r²SCAN predicts that an extra Rh atom in amorphous Ge2As3Se5 (charge +1, Fermi level at mid-gap, mean over cells' lowest sites) (remark: not checked against measurements; a learned potential made the glass; the guest binds to a flaw of the glass in some cells) has a solution energy with bulk rhodium as the reference state of -0.17 eV and a formation energy with μ_Rh set to the energy of an isolated Rh atom of -5.57 eV.